{"compound": "Sn3Ge4Si5", "space_group": "Pm", "system": "Pb substituting for Si (site 3 of 5), 1 in 10", "method": "DFT-LDA", "calculated occupied-unoccupied gap [eV]": 0.000}
{"compound": "3R-molybdenum disulphide", "system": "Ge_{Mo} defect, 1 out of 16", "method": "sX-LDA", "calculated occupied-unoccupied gap [eV]": 0.479, "maximum spin magnetic moment on a single atom [Bohr magnetons]": 0.384}
{"compound": "Fr2NaTlCl6", "space_group": "No. 225", "method": "HSE", "calculated occupied-unoccupied gap [eV]": 3.109}
{"compound": "ullmannite-type IrSbSe", "system": "Fe_{Ir} defect, 1 out of 8", "method": "DFT-LDA", "calculated occupied-unoccupied gap [eV]": 0.000}
{"compound": "Ru3Sn7", "space_group": "No. 229", "system": "In_{Sn} defect (4-fold site), 7.14% In-doped", "method": "MS1", "calculated occupied-unoccupied gap [eV]": 0.000}
{"compound": "Ba2LaRuO6", "space_group": "P-1", "system": "Mg substituting for La, 1 in 4", "method": "GGA-PBEsol", "remark": "not the ground state", "calculated occupied-unoccupied gap [eV]": 0.000}
{"compound": "Sc2Bi3SbTe9", "space_group": "P1", "system": "neutral Te-on-Sc antisite (site 2 of 2), 30-atom cell", "method": "r²SCAN+D3(BJ)-ATM", "calculated occupied-unoccupied gap [eV]": 0.000}
{"compound": "LaInPo2", "space_group": "No. 38", "method": "r²SCAN+rVV10+SOC", "calculated occupied-unoccupied gap [eV]": 0.183}
{"compound": "Pb3Cd3S4Se2", "space_group": "No. 8", "system": "neutral v_{Cd} defect (next to 4 S), 36-atom simulation cell", "method": "r²SCAN0", "calculated occupied-unoccupied gap [eV]": 1.806}
{"compound": "Zn2BiVO6", "space_group": "No. 2", "system": "As_{O} defect (site 1 of 6), 1 out of 24", "method": "DFT-LDA", "calculated occupied-unoccupied gap [eV]": 0.251}
{"compound": "ordered Ga0.75Al0.25P0.75Sb0.25", "space_group": "No. 160", "system": "neutral v_{Sb} defect, 32-atom simulation cell", "method": "HSE", "remark": "doubtful: the moment doesn't fit the electron count, so bands are partly filled on this k-mesh", "calculated occupied-unoccupied gap [eV]": 0.000, "cell spin magnetic moment [Bohr magnetons]": 0.500, "maximum spin magnetic moment on a single atom [Bohr magnetons]": 0.113}
{"compound": "TaPd11Sn4", "space_group": "No. 38", "system": "closely spaced impurity pair", "method": "HSE", "calculated occupied-unoccupied gap [eV]": 0.000}